Task: estimate the HSE06 result for tetragonal SiS2 in I-42d (+3.6% shear strain between [110] and [001]).
Answer: calculated band gap 4.28 eV

Q: What does optB86b-vdW give for InBSb₂ in R3m, rhombohedral?
A: The calculated band gap is 0.00 eV.